crystal & space group & case & theory & figure of merit zT at 900 K and optimal hole doping, with κ$_l$ scaled from its 300 K value \\
\hline
Li$_3$Sr$_2$NbP$_4$ & No. 164 & temperature: 300 & derived from AMSET without the carriers' screening of phonons (r2SCAN's bands fitted to HSE06's, with spin-orbit coupling), and from the phonons' Boltzmann equation (r2SCAN) & 0.45 \\
Ag$_2$CdGeS$_4$ & No. 121 & temperature: 300 & derived from AMSET without the carriers' screening of phonons (r2SCAN's bands fitted to HSE06's, with spin-orbit coupling), and from the phonons' Boltzmann equation (r2SCAN) & 1.93 \\